Computed values

Q: What does GW (G0W0@r2SCAN) give for a 2D sheet of ordered Hf₀.₂₅Zr₀.₂₅Ti₀.₅Se₂ (uniaxial strain ε_yy = +1%, y in-plane and ⊥ shortest lattice vector)?
A: The computed bandgap is 1.0 eV.

Q: What does HSE12 give for LaSnSbO₆ in P-31c?
A: The computed bandgap is 5.6 eV.

Task: estimate the B3LYP result for GeF4 in C2/c.
Answer: computed minimum direct band gap 8.442 eV

Q: What does r²SCAN give for spinel MgTi₂O₄ ((111) plane strained biaxially by -1.2%)?
A: The cell volume per atom is 11 A^3/atom.